Calculated properties

## D019 Ni₃Sn(0001) slab, t_film = 8.4 Å
PBEsol results
surface energy σ: 1.66 J/m^2